First-principles data

| crystal | space group | theory | result |
|---|---|---|---|
| YPd7Bi2 | No. 139 | r2SCAN meta-GGA | electrons per atom (filled shells, Bi 6p) 3.1; band centre from the Fermi level (filled shells, Bi 6p) -3.72 eV |
| Pd(SO4)2 | No. 12 | r2SCAN+rVV10 | electrons per atom (filled shells, Pd 4d) 8.0; band centre from the valence band top (filled shells, Pd 4d) -3.44 eV; electrons per atom (filled shells, S 3p) 1.3; band centre from the valence band top (filled shells, S 3p) -6.25 eV; electrons per atom (filled shells, O 2p) 4.7; band centre from the valence band top (filled shells, O 2p) -3.24 eV |
| HfTi2Pt9 | No. 123 | r2SCAN meta-GGA | electrons per atom (filled shells, Hf 5d) 2.9; band centre from the Fermi level (filled shells, Hf 5d) -4.51 eV; electrons per atom (filled shells, Ti 3d) 2.7; band centre from the Fermi level (filled shells, Ti 3d) -3.58 eV; electrons per atom (filled shells, Pt 5d) 8.9; band centre from the Fermi level (filled shells, Pt 5d) -4.22 eV |
| La2RhPd3Si4 | No. 115 | r2SCAN meta-GGA | electrons per atom (filled shells, La 5d) 2.2; band centre from the Fermi level (filled shells, La 5d) -2.74 eV; electrons per atom (filled shells, La 4f) 0.2; band centre from the Fermi level (filled shells, La 4f) -2.18 eV; electrons per atom (filled shells, Rh 4d) 8.4; band centre from the Fermi level (filled shells, Rh 4d) -2.95 eV |
| ScMgPd4Ga2 | R-3m | r2SCAN meta-GGA | electrons per atom (filled shells, Sc 3d) 1.7; band centre from the Fermi level (filled shells, Sc 3d) -2.98 eV; electrons per atom (filled shells, Pd 4d) 9.4; band centre from the Fermi level (filled shells, Pd 4d) -3.55 eV; electrons per atom (filled shells, Ga 4s) 1.2; band centre from the Fermi level (filled shells, Ga 4s) -7.06 eV |
| SnP4O12 | C2/c | r2SCAN meta-GGA | electrons per atom (filled shells, O 2p) 5.0; band centre from the valence band top (filled shells, O 2p) -3.24 eV |
| MnNbVO6 | No. 8 | r2SCAN+U | electrons per atom (filled shells, Mn 3d) 5.1; band centre from the valence band top (filled shells, Mn 3d) -2.60 eV; electrons per atom (filled shells, Nb 4d) 2.6; band centre from the valence band top (filled shells, Nb 4d) -4.76 eV; electrons per atom (filled shells, V 3d) 2.9; band centre from the valence band top (filled shells, V 3d) -4.61 eV |
| Ti2Si | P63/mmc | r2SCAN meta-GGA | electrons per atom (filled shells, Ti 3d) 3.0; band centre from the Fermi level (filled shells, Ti 3d) -1.71 eV; electrons per atom (filled shells, Si 3p) 3.2; band centre from the Fermi level (filled shells, Si 3p) -3.39 eV |
| W2MoTe2S4 | P3m1 | r2SCAN+rVV10 | electrons per atom (filled shells, Te 5p) 4.0; band centre from the valence band top (filled shells, Te 5p) -3.65 eV; electrons per atom (filled shells, S 3p) 4.3; band centre from the valence band top (filled shells, S 3p) -4.93 eV |
| Y8Ga3Te4S | No. 166 | r2SCAN+rVV10 | electrons per atom (filled shells, Te 5s) 1.6; band centre from the Fermi level (filled shells, Te 5s) -12.12 eV; electrons per atom (filled shells, Te 5p) 4.5; band centre from the Fermi level (filled shells, Te 5p) -3.74 eV; electrons per atom (filled shells, S 3p) 4.7; band centre from the Fermi level (filled shells, S 3p) -4.72 eV |
| Na2ZrSe3 | No. 12 | r2SCAN meta-GGA | electrons per atom (filled shells, Zr 4d) 2.6; electrons per atom (filled shells, Se 4p) 4.9; band centre from the valence band top (filled shells, Se 4p) -1.87 eV |
| Pd4BiAs | No. 15 | r2SCAN meta-GGA | electrons per atom (filled shells, As 4s) 1.7; band centre from the Fermi level (filled shells, As 4s) -11.66 eV; electrons per atom (filled shells, As 4p) 3.4; band centre from the Fermi level (filled shells, As 4p) -4.47 eV |
| Y3Rh2Ga | No. 123 | r2SCAN meta-GGA | electrons per atom (filled shells, Y 4d) 2.0; band centre from the Fermi level (filled shells, Y 4d) -2.35 eV; electrons per atom (filled shells, Rh 4d) 8.4; band centre from the Fermi level (filled shells, Rh 4d) -2.44 eV; electrons per atom (filled shells, Ga 4s) 1.2; band centre from the Fermi level (filled shells, Ga 4s) -6.42 eV |
| Sr3PdPt8 | No. 166 | r2SCAN meta-GGA | electrons per atom (filled shells, Pd 4d) 9.4; band centre from the Fermi level (filled shells, Pd 4d) -2.88 eV; electrons per atom (filled shells, Pt 5d) 9.1; band centre from the Fermi level (filled shells, Pt 5d) -3.12 eV |
| CaGa2SnO6 | R-3 | r2SCAN meta-GGA | electrons per atom (filled shells, Sn 5p) 0.9; band centre from the valence band top (filled shells, Sn 5p) -3.09 eV; electrons per atom (filled shells, O 2p) 5.0; band centre from the valence band top (filled shells, O 2p) -1.71 eV |
| ZnV2O6 | No. 38 | r2SCAN meta-GGA | electrons per atom (filled shells, Zn 3d) 9.9; band centre from the valence band top (filled shells, Zn 3d) -4.28 eV; electrons per atom (filled shells, V 3d) 2.9; band centre from the valence band top (filled shells, V 3d) -3.47 eV; electrons per atom (filled shells, O 2p) 4.8; band centre from the valence band top (filled shells, O 2p) -2.51 eV |
| YbGa4Ge2 | I4cm | r2SCAN meta-GGA | electrons per atom (filled shells, Yb 5d) 1.9; band centre from the Fermi level (filled shells, Yb 5d) -4.29 eV; electrons per atom (filled shells, Yb 4f) 13.7; band centre from the Fermi level (filled shells, Yb 4f) -0.54 eV; electrons per atom (filled shells, Ga 4s) 1.0; band centre from the Fermi level (filled shells, Ga 4s) -6.89 eV |
| Yb4Os6O19 | No. 197 | r2SCAN meta-GGA | electrons per atom (filled shells, Yb 5d) 0.9; band centre from the Fermi level (filled shells, Yb 5d) -4.83 eV; electrons per atom (filled shells, Yb 4f) 13.3; band centre from the Fermi level (filled shells, Yb 4f) -1.50 eV; electrons per atom (filled shells, Os 5d) 5.5; band centre from the Fermi level (filled shells, Os 5d) -4.85 eV |
| Ti2RuCu | No. 123 | r2SCAN meta-GGA | electrons per atom (filled shells, Ti 3d) 2.9; band centre from the Fermi level (filled shells, Ti 3d) -2.21 eV; electrons per atom (filled shells, Ru 4d) 7.4; band centre from the Fermi level (filled shells, Ru 4d) -2.97 eV; electrons per atom (filled shells, Cu 3d) 9.6; band centre from the Fermi level (filled shells, Cu 3d) -3.61 eV |
| In2Sn3Br8 | C2/m | r2SCAN+rVV10 | electrons per atom (filled shells, Br 4p) 5.3; band centre from the valence band top (filled shells, Br 4p) -2.83 eV |
| EuCl2F | No. 15 | r2SCAN meta-GGA | electrons per atom (filled shells, F 2p) 5.5; band centre from the valence band top (filled shells, F 2p) -3.31 eV |
| Y2Pd3AgSi4 | P-4m2 | r2SCAN meta-GGA | electrons per atom (filled shells, Y 4d) 2.1; band centre from the Fermi level (filled shells, Y 4d) -2.55 eV; electrons per atom (filled shells, Pd 4d) 9.2; band centre from the Fermi level (filled shells, Pd 4d) -4.35 eV; electrons per atom (filled shells, Ag 4d) 9.7; band centre from the Fermi level (filled shells, Ag 4d) -5.76 eV |
| Tl2RuCl2F4 | No. 2 | r2SCAN meta-GGA | electrons per atom (filled shells, Cl 3p) 5.3; band centre from the valence band top (filled shells, Cl 3p) -3.04 eV; electrons per atom (filled shells, F 2p) 5.5; band centre from the valence band top (filled shells, F 2p) -4.78 eV |
| BiFe2InO6 | No. 146 | r2SCAN+U | electrons per atom (filled shells, Bi 6s) 1.8; band centre from the valence band top (filled shells, Bi 6s) -8.42 eV; electrons per atom (filled shells, Bi 6p) 1.3; band centre from the valence band top (filled shells, Bi 6p) -4.12 eV; electrons per atom (filled shells, Fe 3d) 5.7; band centre from the valence band top (filled shells, Fe 3d) -5.97 eV |